DFT results

| Compound | Symmetry | Case | Method | Remark | Result |
|---|---|---|---|---|---|
| Sr2Pt4PdGa3 | P-4m2 | neutral Sr vacancy, 30-atom cell | HSE06 | - | density of states within about 0.4 eV of the Fermi level 0.305 states/eV per atom |
| (110)-oriented ZrTi4Fe5 surface | P4/mmm | 8.4 Å film | PBEsol | - | density of states within about 0.2 eV of the Fermi level 1.019 states/eV per atom |
| CrB-type SrGe | Cmcm | (001) surface, 14.5 Å film | HSE06 | doubtful | work function 2.90 eV |
| Ba2P | Cmce | Se dopant on a P site, 1 in 8 | PBEsol | - | density of states within about 0.4 eV of the Fermi level 0.749 states/eV per atom |
| Hf4CoBi2 | I4/mcm | - | r2SCAN | - | lattice constant a 11.02 Å; lattice constant c 5.155 Å; density 12.64 g/cm³; mean distance to the nearest neighbour 2.758 Å; shortest distance between two atoms 2.577 Å |
| Cr2Co3Ni3 | Pmmm | - | PBEsol | doubtful | density of states within about 0.4 eV of the Fermi level 1.172 states/eV per atom; spin polarisation near the Fermi level 64.56 %; largest spin moment on one atom 1.780 μB |
| orthorhombic tungsten diphosphide | - | Na dopant on a W site, 1 in 12 | PBEsol | - | substitution energy 3.17 eV |
| Zr2Nb2Pd | I4/mmm | - | mBEEF | - | density of states within about 0.4 eV of the Fermi level 0.882 states/eV per atom |
| HfZrVS6 | Cm | sheet, 1 layer | r2SCAN+D3(BJ) | - | largest spin moment on one atom 1.075 μB |
| Mg2PtAg3 | P2/m | - | PBEsol | - | density of states within about 0.4 eV of the Fermi level 0.296 states/eV per atom |
| BaAu4As2 | C2/m | - | AM05 | - | density of states within about 0.2 eV of the Fermi level 0.272 states/eV per atom |
| Ni6AuIn3Sn2 | Pmm2 | Ga substituting for Sn (site 1 of 2), 1 in 4 | HSE06 | - | density of states within about 0.4 eV of the Fermi level 0.415 states/eV per atom |
| TlCrOsO6 | P312 | - | HISS | - | magnetic moment 0.33 μB per atom |
| TiSn3S4Te4 | C2/m | P dopant on a S site, 1 in 12 | r2SCAN | - | density of states within about 0.4 eV of the Fermi level 0.315 states/eV per atom |
| (110)-oriented HgZnSSe surface | P2221 | 16.3 Å film | HISS | - | ionization energy 6.43 eV |
| Ir2Bi2TeS | P21 | - | WC | doubtful: it includes the strain energy of another functional's geometry | formation energy -0.20 eV per atom |